DFT results

- C54 TiGe2, (101) face: r2SCAN γ_surf 1.43 J/m^2
- AgCu2SbTe4 [I-42m, no. 121], (110) face: r2SCAN γ_surf 0.28 J/m^2
- BaSn3O4 [P-62c], (21-30) surface: r2SCAN γ_surf 0.44 J/m^2
- B2 RhAl [Pm-3m, no. 221], (110) face: r2SCAN γ_surf 1.98 J/m^2
- KTl2BSe3 [P2_1/m, no. 11], (11-1) face: r2SCAN+rVV10 γ_surf 0.26 J/m^2
- Ag5In2 [Cccm, no. 66], (130) face: r2SCAN γ_surf 0.79 J/m^2
- PtCd2In [P6_3/mmc, no. 194], (20-21) face: RPBE γ_surf 0.60 J/m^2
- LuCuS2 [P3m1], (11-20) surface: r2SCAN γ_surf 0.81 J/m^2
- HfNbN2 [P4/mmm, no. 123], (210) face: r2SCAN+rVV10 γ_surf 2.19 J/m^2
- Ga8AsP7Se32 [I222, no. 23], (100) face: r2SCAN+rVV10 γ_surf 0.45 J/m^2
- LiGaGe-type LiBeSb [P63mc], (10-10) surface: r2SCAN+rVV10 γ_surf 0.82 J/m^2
- ZrSn2 [Fddd], (010) surface: r2SCAN γ_surf 1.11 J/m^2
- CaO3 [Aea2, no. 41], (211) face: r2SCAN (remark: may be polar) γ_surf 1.04 J/m^2
- La2CuGe6 [Amm2, no. 38], (110) face: r2SCAN γ_surf 0.85 J/m^2
- Ca4MgFe8O17 [P1], (1-10) surface: r2SCAN+U+rVV10 γ_surf 1.43 J/m^2
- Mg8In7RuF40 [C2, no. 5], (10-1) face: r2SCAN (remark: perhaps lowered by a distortion) γ_surf 0.89 J/m^2
- SnTe2 [P-3m1, no. 164], (01-13) face: r2SCAN+rVV10 γ_surf 0.28 J/m^2
- Zr3Ge [P4_2/n, no. 86], (120) face: r2SCAN+rVV10 γ_surf 1.99 J/m^2
- Cu3AlS4 [P-43m, no. 215], (110) face: r2SCAN γ_surf 0.62 J/m^2
- HfZr4O [C2/c, no. 15], (100) face: r2SCAN γ_surf 1.90 J/m^2
- Te17Se12 [P1, no. 1], (011) face: r2SCAN+rVV10 (remark: may be polar) γ_surf 0.28 J/m^2
- BiMg2O4 [Fd-3m, no. 227], (210) face: r2SCAN γ_surf 1.06 J/m^2
- hexagonal BaAl2O4 [P6_3, no. 173], (10-11) face: r2SCAN γ_surf 1.54 J/m^2
- MgAu2In2 [Pmmn, no. 59], (102) face: r2SCAN γ_surf 0.78 J/m^2
- AgBiOS [P4/nmm, no. 129], (001) face: r2SCAN+rVV10 (remark: may be polar) γ_surf 0.94 J/m^2
- W3Cr5 [Amm2, no. 38], (031) face, no spin: PBEsol γ_surf 3.68 J/m^2
- Ca5MgO6 [C2/m], (10-1) surface: r2SCAN+rVV10 γ_surf 0.93 J/m^2
- Ru4Al3B2 [P4/mmm, no. 123], (310) face: r2SCAN γ_surf 2.53 J/m^2
- Hf3MnFe8 [R3m], (10-14) surface: r2SCAN γ_surf 2.59 J/m^2
- BiGaO3 [R3m, no. 160], (11-20) face: r2SCAN (remark: perhaps lowered by a distortion) γ_surf 1.13 J/m^2
- Mg5Au4Ge [P4/mmm, no. 123], (110) face: r2SCAN γ_surf 0.84 J/m^2
- SrZr2O5 [Pnma, no. 62], (100) face: r2SCAN γ_surf 0.90 J/m^2